First-principles data

With LAK on r2SCAN geometries, we obtain for a Ga atom (bonded to 4 O; 3.76 Å from the defect) at interstitial H (charge -1; as H on metal; nearest metals Zn at 1.8 Å, In at 1.9 Å, In at 2.8 Å, Ga at 2.8 Å and In at 3.1 Å) in amorphous InGaZnO4 of low density (5.24 g/cm³) (remark: such values missed their lab check; a learned potential made the glass; usually not the lowest form at this charge) a ⁷¹Ga quadrupole coupling C_Q (eQV_zz/h) of -15.0 MHz.